With HSE06 on r2SCAN geometries, we obtain for an O atom (neighbours Ga at 1.83 Å (which has 5 O), Zn at 1.94 Å (4 O), Zn at 2.04 Å (5 O); 2.35 Å from the defect) at an O vacancy holding two H (charge +1; as two H on metals; the missing O was bonded to 3 Ga and 1 Zn; nearest metals Ga at 1.8 Å, Ga at 2.0 Å, Ga at 2.4 Å, Zn at 2.5 Å and Ga at 3.5 Å) in In-Ga-Zn oxide (amorphous, 1:4:1 metal atomic ratio) (remark: a learned potential made the glass; the structure isn't a minimum in HSE06; this form is never the stable one in HSE06) a net s spin on the atom (in its PAW sphere) of 0.003 electrons and a net p spin on the atom (in its PAW sphere) of 0.056 electrons. Calculations on a Zn atom (neighbours O at 1.92, 1.93 and 1.99 Å; H at 1.73 Å; nearest metal Zn at 2.88 Å; 1.73 Å from the defect) at interstitial H (charge 0; as H on metal; nearest metals Zn at 1.7 Å, Zn at 1.7 Å, Zn at 2.8 Å, Zn at 3.0 Å and Zn at 3.1 Å) in In-Ga-Zn oxide (amorphous, 1:3:6 metal atomic ratio) with LAK on r2SCAN geometries (remark: a learned potential made the glass; the structure isn't a minimum in HSE06; this form is never the stable one in HSE06) yield a net s spin on the atom (in its PAW sphere) of -0.005 electrons, a net p spin on the atom (in its PAW sphere) of 0.009 electrons and a net d spin on the atom (in its PAW sphere) of 0.032 electrons. Calculations on a Ga atom (neighbours O at 1.82, 1.86 and 1.95 Å; nearest metal Ga at 2.79 Å; 1.83 Å from the defect) with the most spin in its sphere at an O vacancy (charge +1; the missing O was bonded to 3 Ga; nearest metals Ga at 1.8 Å, Ga at 2.2 Å, Ga at 2.2 Å, Ga at 2.7 Å and Ga at 3.4 Å) in amorphous In-Ga oxide (In:Ga = 1:5) with HSE06 on r2SCAN geometries (remark: a learned potential made the glass; this form is never the stable one in HSE06) yield a net s spin on the atom (in its PAW sphere) of 0.165 electrons, a net p spin on the atom (in its PAW sphere) of 0.120 electrons and a net d spin on the atom (in its PAW sphere) of 0.004 electrons. Calculations on an In atom (neighbours O at 2.07, 2.08, 2.14, 2.28 and 2.29 Å; nearest metal In at 3.04 Å; 2.19 Å from the defect) at an O vacancy (charge +1; the missing O was bonded to 4 In; nearest metals In at 2.1 Å, In at 2.2 Å, In at 2.4 Å, In at 2.5 Å and Ga at 3.4 Å) in amorphous In-Ga oxide (In:Ga = 2:1) with r2SCAN (remark: a learned potential made the glass; it may ionize in a larger cell; this form is never the stable one in HSE06) yield a net s spin on the atom (in its PAW sphere) of 0.022 electrons, a net p spin on the atom (in its PAW sphere) of 0.015 electrons and a net d spin on the atom (in its PAW sphere) of 0.005 electrons. Calculations on an In atom (neighbours O at 2.09, 2.13, 2.17, 2.18, 2.21 and 2.55 Å; nearest metal In at 3.13 Å; 5.32 Å from the defect) at an O vacancy (charge +1; the missing O was bonded to 4 In; nearest metals In at 2.1 Å, In at 2.2 Å, In at 2.5 Å, In at 2.6 Å and In at 3.6 Å) in amorphous In-Ga-Zn oxide (In:Ga:Zn = 3:1:1) with HSE06 on r2SCAN geometries (remark: a learned potential made the glass; the structure isn't a minimum in HSE06; this form is never the stable one in HSE06) yield a net s spin on the atom (in its PAW sphere) of 0.002 electrons, a net p spin on the atom (in its PAW sphere) of 0.001 electrons and a net d spin on the atom (in its PAW sphere) of 0.000 electrons. With LAK on r2SCAN geometries, we obtain for a Ga atom (neighbours O at 1.85, 1.87 and 1.92 Å; nearest metal Zn at 3.12 Å; 1.91 Å from the defect) with the most spin in its sphere at an O vacancy holding one H (charge 0; as H on metal; the missing O was bonded to 2 Ga and 1 Zn; nearest metals Zn at 1.8 Å, Ga at 1.9 Å, Ga at 1.9 Å, Zn at 3.2 Å and In at 3.3 Å) in amorphous-phase InGaZnO4 (remark: a learned potential made the glass; it may ionize in a larger cell; this form is never the stable one in HSE06) a net s spin on the atom (in its PAW sphere) of 0.171 electrons, a net p spin on the atom (in its PAW sphere) of 0.125 electrons and a net d spin on the atom (in its PAW sphere) of -0.001 electrons. Calculations on an O atom (neighbours Zn at 1.96 Å (which has 4 O), In at 2.09 Å (6 O), In at 2.17 Å (3 O), In at 2.55 Å (6 O); 4.23 Å from the defect) at an O vacancy holding one H (charge 0; as H on metal; the missing O was bonded to 2 In, 1 Ga and 1 Zn; nearest metals Ga at 2.0 Å, In at 2.1 Å, In at 2.2 Å, Zn at 2.4 Å and In at 3.4 Å) in In-Ga-Zn oxide (amorphous, 5:1:3 metal atomic ratio) with r2SCAN (remark: a learned potential made the glass; this form is never the stable one in HSE06) yield a net s spin on the atom (in its PAW sphere) of 0.003 electrons and a net p spin on the atom (in its PAW sphere) of 0.052 electrons. Calculations on a Zn atom (neighbours O at 1.93, 1.95, 1.98 and 2.11 Å; H at 2.21 Å; nearest metal Ga at 2.98 Å; 2.21 Å from the defect) at interstitial H (charge 0; as H on metal; nearest metals Zn at 1.8 Å, Zn at 1.9 Å, Zn at 2.2 Å, Zn at 2.6 Å and Zn at 2.8 Å) in amorphous Ga-Zn oxide (Ga:Zn = 1:1) with r2SCAN (remark: a learned potential made the glass; the structure isn't a minimum in HSE06; this form is never the stable one in HSE06) yield a net s spin on the atom (in its PAW sphere) of -0.004 electrons, a net p spin on the atom (in its PAW sphere) of -0.003 electrons and a net d spin on the atom (in its PAW sphere) of 0.015 electrons. Calculations on an H atom (neighbours Ga at 1.66 Å (which has 3 O), Ga at 1.78 Å (4 O); nearest O at 2.56 and 2.57 Å) at an O vacancy holding one H (charge 0; as H on metal; the missing O was bonded to 3 Ga; nearest metals Ga at 1.7 Å, Ga at 1.8 Å, Ga at 2.4 Å, Ga at 3.4 Å and Ga at 3.7 Å) in non-crystalline Ga-Zn oxide of metal composition Ga:Zn = 5:1 with r2SCAN (remark: a learned potential made the glass; this form is never the stable one in HSE06) yield a net s spin on the atom (in its PAW sphere) of 0.001 electrons. Calculations on a Zn atom (neighbours O at 1.90, 1.91, 1.96 and 2.03 Å; nearest metal Zn at 2.81 Å; 4.6 Å from the defect) at an O vacancy (charge +1; the missing O was bonded to 2 Ga and 1 Zn; nearest metals Ga at 1.8 Å, Ga at 2.0 Å, Zn at 2.6 Å, Zn at 3.0 Å and Zn at 3.4 Å) in amorphous Ga-Zn oxide (Ga:Zn = 1:5) with LAK on r2SCAN geometries (remark: a learned potential made the glass; this form is never the stable one in HSE06) yield a net s spin on the atom (in its PAW sphere) of 0.004 electrons, a net p spin on the atom (in its PAW sphere) of 0.006 electrons and a net d spin on the atom (in its PAW sphere) of 0.005 electrons. With r2SCAN, we obtain for a Ga atom (neighbours O at 1.80, 1.87, 1.87 and 1.89 Å; nearest metal Ga at 3.11 Å; 4.17 Å from the defect) at an O vacancy (charge +1; the missing O was bonded to 2 In, 1 Ga and 1 Zn; nearest metals In at 1.9 Å, Zn at 2.2 Å, In at 2.4 Å, Ga at 2.6 Å and Ga at 3.7 Å) in In-Ga-Zn oxide (amorphous, 2:3:1 metal atomic ratio) (remark: a learned potential made the glass; it may ionize in a larger cell; this form is never the stable one in HSE06) a net s spin on the atom (in its PAW sphere) of 0.005 electrons, a net p spin on the atom (in its PAW sphere) of 0.003 electrons and a net d spin on the atom (in its PAW sphere) of 0.001 electrons. Calculations on an In atom (neighbours O at 2.09, 2.09, 2.13, 2.16 and 2.21 Å; nearest metal Ga at 3.11 Å; 3.81 Å from the defect) at an O vacancy (charge +1; the missing O was bonded to 4 In; nearest metals In at 2.2 Å, In at 2.3 Å, In at 2.3 Å, Ga at 3.3 Å and Ga at 3.6 Å) in non-crystalline In-Ga oxide of metal composition In:Ga = 1:2 with HSE06 on r2SCAN geometries (remark: a learned potential made the glass; it may ionize in a larger cell; this form is never the stable one in HSE06) yield a net s spin on the atom (in its PAW sphere) of 0.004 electrons, a net p spin on the atom (in its PAW sphere) of 0.000 electrons and a net d spin on the atom (in its PAW sphere) of 0.001 electrons. With LAK on r2SCAN geometries, we obtain for an O atom (neighbours Ga at 1.83 Å (which has 3 O), Zn at 2.00 Å (4 O), Zn at 2.07 Å (4 O), Ga at 2.13 Å (5 O); 2.98 Å from the defect) at an O vacancy (charge +1; the missing O was bonded to 2 Ga and 1 Zn; nearest metals Ga at 1.7 Å, Ga at 1.7 Å, Zn at 2.2 Å, Zn at 2.7 Å and Zn at 3.6 Å) in non-crystalline Ga-Zn oxide of metal composition Ga:Zn = 1:2 (remark: a learned potential made the glass; this form is never the stable one in HSE06) a net s spin on the atom (in its PAW sphere) of 0.004 electrons and a net p spin on the atom (in its PAW sphere) of 0.073 electrons. Calculations on a Ga atom (neighbours O at 1.85, 1.86, 1.99, 2.02 and 2.05 Å; nearest metal Ga at 2.72 Å; 2.43 Å from the defect) at an O vacancy (charge +1; the missing O was bonded to 2 Ga and 1 Zn; nearest metals Ga at 1.9 Å, Zn at 2.3 Å, Ga at 2.4 Å, Ga at 2.9 Å and Ga at 3.3 Å) in non-crystalline Ga-Zn oxide of metal composition Ga:Zn = 2:1 with r2SCAN (remark: a learned potential made the glass; this form is never the stable one in HSE06) yield a net s spin on the atom (in its PAW sphere) of 0.003 electrons, a net p spin on the atom (in its PAW sphere) of 0.003 electrons and a net d spin on the atom (in its PAW sphere) of 0.002 electrons. With LAK on r2SCAN geometries, we obtain for an In atom (neighbours O at 2.09, 2.14, 2.14, 2.14, 2.27 and 2.59 Å; nearest metal In at 3.03 Å; 3.8 Å from the defect) at an O vacancy (charge +1; the missing O was bonded to 1 In, 1 Ga and 2 Zn; nearest metals Zn at 1.8 Å, Zn at 2.1 Å, In at 2.1 Å, Ga at 2.4 Å and Zn at 3.5 Å) in In-Ga-Zn oxide (amorphous, 1:1:2 metal atomic ratio) (remark: a learned potential made the glass; it may ionize in a larger cell; this form is never the stable one in HSE06) a net s spin on the atom (in its PAW sphere) of 0.003 electrons, a net p spin on the atom (in its PAW sphere) of 0.000 electrons and a net d spin on the atom (in its PAW sphere) of 0.000 electrons. Calculations on an H atom (neighbours Ga at 1.58 Å (which has 2 O); nearest O at 2.26 and 2.66 Å) at an O vacancy holding one H (charge 0; as H on metal; the missing O was bonded to 2 Ga; nearest metals Ga at 1.2 Å, Ga at 2.2 Å, Ga at 3.2 Å, Ga at 3.5 Å and Ga at 3.5 Å) in amorphous-phase Ga2O3 with r2SCAN (remark: a learned potential made the glass; this form is never the stable one in HSE06) yield a net s spin on the atom (in its PAW sphere) of 0.078 electrons. Calculations on an In atom (neighbours O at 2.05, 2.05, 2.10, 2.17 and 2.35 Å; nearest metal In at 3.29 Å; 4.83 Å from the defect) at an O vacancy (charge +1; the missing O was bonded to 3 In and 1 Ga; nearest metals In at 1.9 Å, Ga at 2.2 Å, In at 2.7 Å, In at 3.4 Å and In at 3.6 Å) in amorphous In-Ga-Zn oxide (In:Ga:Zn = 2:1:1) with HSE06 on r2SCAN geometries (remark: a learned potential made the glass; this form is never the stable one in HSE06) yield a net s spin on the atom (in its PAW sphere) of 0.005 electrons, a net p spin on the atom (in its PAW sphere) of 0.004 electrons and a net d spin on the atom (in its PAW sphere) of 0.001 electrons. With LAK on r2SCAN geometries, we obtain for a Zn atom (neighbours O at 1.92, 1.96, 1.99 and 2.04 Å; nearest metal Zn at 2.62 Å; 2.15 Å from the defect) at an O vacancy (charge +1; the missing O was bonded to 1 In and 3 Zn; nearest metals In at 1.9 Å, Zn at 2.2 Å, Zn at 2.5 Å, Zn at 2.5 Å and In at 3.3 Å) in non-crystalline In-Zn oxide of metal composition In:Zn = 1:3 (remark: a learned potential made the glass; it may ionize in a larger cell; this form is never the stable one in HSE06) a net s spin on the atom (in its PAW sphere) of 0.001 electrons, a net p spin on the atom (in its PAW sphere) of 0.002 electrons and a net d spin on the atom (in its PAW sphere) of 0.012 electrons. Calculations on a Zn atom (neighbours O at 1.91, 1.94, 1.97 and 2.07 Å; nearest metal Zn at 2.81 Å; 4.31 Å from the defect) at an O vacancy (charge +1; the missing O was bonded to 2 Ga and 1 Zn; nearest metals Ga at 1.7 Å, Zn at 2.9 Å, Ga at 3.0 Å, Ga at 3.1 Å and Ga at 3.3 Å) in In-Ga-Zn oxide (amorphous, 1:3:2 metal atomic ratio) with HSE06 on r2SCAN geometries (remark: a learned potential made the glass; this form is never the stable one in HSE06) yield a net s spin on the atom (in its PAW sphere) of 0.002 electrons, a net p spin on the atom (in its PAW sphere) of 0.002 electrons and a net d spin on the atom (in its PAW sphere) of 0.001 electrons. Calculations on an H atom (neighbours Zn at 1.72 Å (which has 3 O), Zn at 1.76 Å (4 O); nearest O at 2.41 and 2.44 Å) at interstitial H (charge 0; as H on metal; nearest metals Zn at 1.7 Å, Zn at 1.8 Å, Ga at 3.1 Å, Ga at 3.2 Å and Zn at 3.7 Å) in In-Ga-Zn oxide (amorphous, 1:1:4 metal atomic ratio) with HSE06 on r2SCAN geometries (remark: a learned potential made the glass; the structure isn't a minimum in HSE06; this form is never the stable one in HSE06) yield a net s spin on the atom (in its PAW sphere) of 0.195 electrons. Calculations on an H atom (neighbours Ga at 1.55 Å (which has 3 O), Zn at 1.98 Å (4 O); nearest O at 2.41 and 2.62 Å) at an O vacancy holding one H (charge 0; as H on metal; the missing O was bonded to 2 In, 1 Ga and 1 Zn; nearest metals In at 1.7 Å, In at 1.8 Å, Ga at 2.5 Å, Zn at 2.6 Å and Zn at 3.2 Å) in In-Ga-Zn oxide (amorphous, 2:1:3 metal atomic ratio) with r2SCAN (remark: a learned potential made the glass; this form is never the stable one in HSE06) yield a net s spin on the atom (in its PAW sphere) of 0.009 electrons. With LAK on r2SCAN geometries, we obtain for an O atom (neighbours Ga at 1.89 Å (which has 5 O), In at 2.13 Å (5 O), In at 2.21 Å (6 O); 2.94 Å from the defect) at an O vacancy (charge +1; the missing O was bonded to 3 In and 1 Ga; nearest metals Ga at 1.8 Å, In at 2.3 Å, In at 2.6 Å, In at 2.7 Å and Ga at 3.6 Å) in non-crystalline In-Ga oxide of metal composition In:Ga = 1:1 (remark: a learned potential made the glass; this form is never the stable one in HSE06) a net s spin on the atom (in its PAW sphere) of 0.006 electrons and a net p spin on the atom (in its PAW sphere) of 0.054 electrons. With HSE06 on r2SCAN geometries, we obtain for an In atom (neighbours O at 2.08, 2.09, 2.13, 2.14 and 2.18 Å; nearest metal Zn at 2.85 Å; 5.18 Å from the defect) at an O vacancy holding one H (charge 0; as H on metal; the missing O was bonded to 2 In and 1 Zn; nearest metals In at 2.3 Å, Zn at 2.5 Å, Zn at 2.6 Å, In at 2.7 Å and In at 2.8 Å) in amorphous In-Zn oxide (In:Zn = 1:5) (remark: a learned potential made the glass; the structure isn't a minimum in HSE06; this form is never the stable one in HSE06) a net s spin on the atom (in its PAW sphere) of 0.003 electrons, a net p spin on the atom (in its PAW sphere) of 0.003 electrons and a net d spin on the atom (in its PAW sphere) of 0.001 electrons. Calculations on an In atom (neighbours O at 2.15, 2.22, 2.25, 2.26, 2.28 and 2.31 Å; nearest metal In at 3.31 Å; 4.7 Å from the defect) at an O vacancy (charge +1; the missing O was bonded to 3 In and 1 Ga; nearest metals Ga at 1.9 Å, In at 2.1 Å, In at 2.4 Å, In at 2.5 Å and In at 3.7 Å) in non-crystalline In-Ga oxide of metal composition In:Ga = 3:1 with HSE06 on r2SCAN geometries (remark: a learned potential made the glass; this form is never the stable one in HSE06) yield a net s spin on the atom (in its PAW sphere) of 0.004 electrons, a net p spin on the atom (in its PAW sphere) of 0.003 electrons and a net d spin on the atom (in its PAW sphere) of 0.002 electrons. Calculations on an In atom (neighbours O at 2.08, 2.09, 2.15, 2.28 and 2.31 Å; H at 2.03 Å; nearest metal In at 3.05 Å; 2.03 Å from the defect) with the most spin in its sphere at an O vacancy holding two H (charge +1; as H2; the missing O was bonded to 2 In, 1 Ga and 1 Zn; nearest metals Zn at 2.3 Å, In at 2.3 Å, In at 2.5 Å, Ga at 2.5 Å and In at 3.3 Å) in In-Ga-Zn oxide (amorphous, 1:2:1 metal atomic ratio) with r2SCAN (remark: a learned potential made the glass; this form is never the stable one in HSE06) yield a net s spin on the atom (in its PAW sphere) of 0.045 electrons, a net p spin on the atom (in its PAW sphere) of 0.038 electrons and a net d spin on the atom (in its PAW sphere) of 0.015 electrons. With HSE06 on r2SCAN geometries, we obtain for a Zn atom (neighbours O at 1.95, 1.97 and 2.04 Å; nearest metal Zn at 2.82 Å; 1.81 Å from the defect) with the most spin in its sphere at an O vacancy (charge +1; the missing O was bonded to 2 In and 2 Zn; nearest metals Zn at 1.8 Å, Zn at 1.9 Å, In at 2.2 Å, In at 2.6 Å and Ga at 3.3 Å) in In-Ga-Zn oxide (amorphous, 2:1:2 metal atomic ratio) (remark: a learned potential made the glass; it may ionize in a larger cell; this form is never the stable one in HSE06) a net s spin on the atom (in its PAW sphere) of 0.054 electrons, a net p spin on the atom (in its PAW sphere) of 0.047 electrons and a net d spin on the atom (in its PAW sphere) of 0.008 electrons.